compound, system, method, remark, result
a free-standing (101) film of 12 cation layers cut from polar orthorhombic (Pca21) ZrO2, "polar axis c, bare, faces named by its polarization as cut", r²SCAN+rVV10, "not checked against measurements; the film left that phase as it relaxed, and what it became depends on the search", ECN of cation layer 1 from the P+ surface 5.2; ECN of cation layer 2 from the P+ surface 5.9; ECN of cation layer 3 from the P+ surface 6.5; ECN of cation layer 4 from the P+ surface 6.4; ECN of cation layer 5 from the P+ surface 6.6; ECN of cation layer 6 from the P+ surface 6.6
"substrate-free HfO2 film 8 cation layers thick, cut parallel to the (011) plane of the monoclinic P21/c crystal", after adsorption of 3 H2O per 37 Å² on each of the two surfaces, r²SCAN+rVV10, not checked against measurements, "effective co-ordination number of cation layer 1, counting inwards from each face and averaging the two 6.6; effective co-ordination number of cation layer 2, counting inwards from each face and averaging the two 6.5; effective co-ordination number of cation layer 3, counting inwards from each face and averaging the two 6.7; effective co-ordination number of cation layer 4, counting inwards from each face and averaging the two 6.7"